First-principles data

Q: What does HSE06 with spin-orbit coupling where it matters, at 300 K give for Ag$_{2}$HfTe$_{3}$ [C2/m, #12] (carriers: electrons)?
A: The conduction-band DOS effective mass from HSE06 is 1.83 m₀.

Task: estimate the an optimally tuned hybrid with spin-orbit coupling result for double perovskite Sr$_{2}$AlTaO$_{6}$ [Fm-3m, #225].
Answer: theoretical E$_{g}$ 6.04 eV

Task: estimate the DFT-r2SCAN result for Pr2NdSi2 [P4/mbm, #127] (remark: 4f moments left out; the magnetic order is undecided).
Answer: magnetic moment per atom 0.15 μ_B/atom

Q: What does DFT-r2SCAN give for FeB-type TiSi [Pnma]?
A: The formation energy is -0.79 eV per atom.
In the lab, it shows a formation enthalpy of -159 kJ/mol.

Task: estimate the DFT-HSE06 result for ordered Ba$_{0.25}$Sr$_{0.75}$O [Pm-3m, #221].
Answer: theoretical minimum direct band gap 3.91 eV, theoretical electronic band gap E$_{g}$ with SOC included 3.79 eV, crystal density 5.29 g cm⁻³ and ΔE vs. competing phases 40 meV atom⁻¹

Q: What does DFT-r2SCAN give for Li7Mg6 [R-3m]?
A: The ΔE vs. competing phases is 0 meV atom⁻¹, the cohesive energy is 1.69 eV per atom and the DOS at the Fermi level is 0.41 per eV per atom.

Task: estimate the DFT-r2SCAN result for URuGa [P-62m].
Answer: formation energy -0.46 eV per atom

Q: What does an estimate of Ce³⁺'s light (r2SCAN+U ΔSCF and a learned potential's force constants) give for SrY$_{2}$O$_{4}$ [Pnma, #62]?
A: The predicted Stokes shift ΔS of the Ce³⁺ activator is 0.34 eV and the estimated spectral width of each of the two luminescence bands of trivalent cerium at 300 K is 247 meV.

Q: What does DFT-r2SCAN give for Fe$_{6}$Co [R-3m, #166]?
A: The magnetic moment per atom is 2.50 μ_B/atom.

Task: estimate the r2SCAN+rVV10 result for CO$_{2}$ phase I.
Answer: formation energy -1.38 eV per atom

Task: estimate the r2SCAN+D4 result for VTe$_{2}$I$_{2}$(021) [C2/m, #12].
Answer: surface energy σ 0.14 J m-2

Q: What does r2SCAN+rVV10 give for Ba2SrWO6 [C2/m]?
A: The volume is 15.7 Å3/atom.

Task: estimate the DFT-r2SCAN result for the (111) surface of cubic ZrO2 [Fm-3m].
Answer: surface energy σ 1.06 J m-2
As measured, ZrO2 (monoclinic, P21/c) has a mean surface energy of 1.9 J/m² (surface enthalpy, derived from calorimetric data).

Q: What does DFT-r2SCAN give for CoAlSi [P2$_{1}$/m, #11]?
A: The shear modulus is 88 GPa and the Young's modulus (Y) is 222 GPa.

Q: What does r2SCAN+rVV10 give for KOs$_{2}$O$_{6}$ [P-1, #2]?
A: The formation energy is -1.37 eV per atom.

Task: estimate the the study of doping limits (r2SCAN, against HSE06's band edges) result for chalcopyrite CuAlS2 [I-42d].
Answer: n-type Fermi-level pinning position below the conduction band edge 1.47 eV and p-type doping limit above the VBM -0.28 eV

Task: estimate the DFT-r2SCAN result for Fe3Pt7 [P4/mmm].
Answer: formation energy -0.31 eV per atom

Task: estimate the DFT-PBEsol result for ScMo [P4/nmm].
Answer: formation energy 0.00 eV per atom

Q: What does r2SCAN+rVV10 give for Cs$_{2}$NaGaP$_{2}$ [Ibam, #72]?
A: The magnetic moment per atom is 0.00 μ_B/atom.

Task: estimate the DFT-PBEsol result for D8m V$_{5}$Si$_{3}$(321).
Answer: surface energy σ 2.82 J m-2

Q: What does DFT-r2SCAN give for the (11-1) surface of HfIr [P21/m]?
A: The electron work function is 4.18 eV.

Task: estimate the DFT-HSE06 result for Ag$_{2}$Cd$_{3}$Cl$_{8}$ [C2/m, #12].
Answer: theoretical E$_{g}$ 3.87 eV

Q: What does G0W0@r2SCAN (with r2SCAN's spin-orbit coupling added) give for BiOS [I4/mmm, #139]?
A: The theoretical min. direct gap (G0W0, incl. SOC) is 1.55 eV and the theoretical E$_{g}$,dir − E$_{g}$ (G0W0+SOC) is 0.52 eV.

Q: What does DFT-r2SCAN give for Al$_{2}$SnO$_{4}$ [Ama2, #40]?
A: The bulk modulus is 65 GPa.

Task: estimate the DFT-r2SCAN result for chalcopyrite MgSiP$_{2}$(102) (remark: on (102), next to P and Si).
Answer: DFT-r2SCAN energy of side-by-side H$_{2}$ dissociation products -1.38 eV

Q: What does r2SCAN+U+rVV10 give for Zn$_{2}$V$_{4}$O$_{9}$ [P-1, #2]?
A: The crystal density is 5.30 g cm⁻³ and the ΔE vs. competing phases is 51 meV atom⁻¹.

Q: What does DD-r2SCANH with spin-orbit coupling give for Ba$_{4}$Sn$_{3}$O$_{10}$ [Cmce, #64]?
A: The theoretical E$_{g}$ is 5.95 eV.

Task: estimate the rev-vdW-DF2 result for Lu$_{2}$Se$_{2}$S [R-3m, #166].
Answer: crystal density 7.07 g cm⁻³ and ΔE vs. competing phases 87 meV atom⁻¹

Task: estimate the r2SCAN+rVV10 result for a neutral Zn-site vacancy ($\mathrm{V_{Zn}}$) in Ca$_{2}$AgZn$_{3}$ [Cm, #8] (Zn-rich chemical potentials).
Answer: defect formation energy 1.00 eV

Task: estimate the DFT-HSE06 result for BiScO$_{4}$ [P2/c, #13].
Answer: theoretical E$_{g}$ 2.62 eV

Task: estimate the DFT-HSE06 result for Y$_{2}$Be$_{2}$SiO$_{7}$ [P-42$_{1}$m, #113].
Answer: theoretical minimum direct band gap 7.01 eV and theoretical electronic band gap E$_{g}$ with SOC included 6.99 eV

Task: estimate the DFT-r2SCAN result for CaMg$_{4}$Cu$_{2}$ [P4$_{2}$/mnm, #136].
Answer: crystal density 3.00 g cm⁻³, ΔE vs. competing phases 58 meV atom⁻¹, cohesive energy 2.45 eV per atom and DOS at the Fermi level 0.39 per eV per atom